Calculated properties

We ran DFT-PBEsol on RhPtCu4(110) (P4/mmm, #123) (3.8 Å slab) and found that its work function is 5.22 eV.
When BaPdAlSi2(100) (I-4m2, #119) (8.6 Å slab) is calculated with v2-sregTM, the work function is 3.53 eV.
When CaScSe2(100) (P4/nmm, #129) (4.0 Å slab) is calculated with vdW-DF-cx, the work function is 2.25 eV.
When ScPt3Ga3(10-11) (R-3, #148) (11.0 Å slab) is calculated with DFT (LDA), the work function is 4.56 eV.
We ran DFT (r2SCAN) on Y4Ag3Zn(110) (P4/mmm, #123) (7.5 Å slab) and found that its work function is 3.37 eV.
When the (10-10) surface of YAuSi (P-62m) (12.0 Å film) is calculated with TM, the work function is 2.93 eV.
When stannite Cu2FeSnS4(100) (8.1 Å slab) is calculated with DFT-PBEsol (remark: not the ground state), the work function is 5.33 eV.
We ran DFT-PBEsol on Sc2HfCu(110) (P4/mmm, #123) (4.4 Å slab) and found that its work function is 3.28 eV.
When Ag2CuZn3(010) (Cmmm, #65) (12.6 Å slab) is calculated with hybrid DFT (HSE06), the work function is 4.56 eV.
When a (100) thin film of Cu8Al (~8 Å thick ({110} of the parent cubic lattice), outermost Cu replaced by Ni) is calculated with DFT (r2SCAN), the work function is 4.52 eV.
We ran hybrid DFT (HSE06) on a (001) thin film of Ti2Nb (roughly 13 Å in thickness, outermost Ti sites occupied by Ta) and found that its work function is 3.55 eV.
We ran v2-sregTM on TiNi5Cu2(100) (I4/mmm, #139) (9.0 Å slab) and found that its work function is 4.72 eV.
We ran DFT (r2SCAN) on the (10-10) surface of HfPdAs (P-62m) (23.0 Å film) and found that its work function is 3.94 eV.
When the (10-10) surface of ScGaN2 (R-3m) (4.5 Å film) is calculated with GAM, the work function is 3.12 eV.
When InSnSb(11-20) (P3m1, #156) (10.7 Å slab) is calculated with DFT-PBEsol, the work function is 4.16 eV.
We ran DFT (r2SCAN) on B2 HfRu(110) (13.6 Å slab) and found that its work function is 4.35 eV.
We ran hybrid DFT (HSE06) on the (101) surface of Ti3Nb2Ru5 (P4/mmm) (9.0 Å film) and found that its work function is 3.88 eV.
When the (010) surface of TiNb2Mo3 (Amm2) (9.1 Å film) is calculated with AM05, the work function is 4.13 eV.
When MgSc3Ir2(110) (P4/mmm, #123) (6.6 Å slab) is calculated with HSEsol+SOC, the work function is 3.79 eV.
We ran DFT (LDA) on Nb2Au(100) (P4/nmm, #129) (6.7 Å slab) and found that its work function is 3.63 eV.
We ran DFT-PBEsol on a (10-10) thin film of Y6MnSn2 (slab thickness of about 14 Å, indexed in the ordered cell, Sn atoms nearest the surface replaced with Ge) and found that its work function is 2.88 eV.
When the (010) surface of Hf2CoSi2 (C2/m) (7.7 Å film) is calculated with hybrid DFT (HSE06), the work function is 4.38 eV.
We ran HSEsol on Rh2AgGa2(100) (P4/mbm, #127) (14.2 Å slab) and found that its work function is 4.42 eV.
When Ta2Co3Si(10-10) (P6_3/mmc, #194) (4.2 Å slab) is calculated with DFT (r2SCAN), the work function is 4.17 eV.